PBEsol on HSE06 geometries gives an Ag dopant on a Ga site in GaN (gallium mononitride) (charge 0, spin 1, about Cs symmetry, nucleus: Ag with 4 N at 2.13 to 2.18 Å, part of the defect, 2.18 Å from the atom with the most spin) (remark: transition-metal guests' couplings missed their lab check; the orbital term is left out, and may be large) an axial ¹⁰⁷Ag hyperfine coupling b (A∥ = a + 2b) of -5.68 MHz.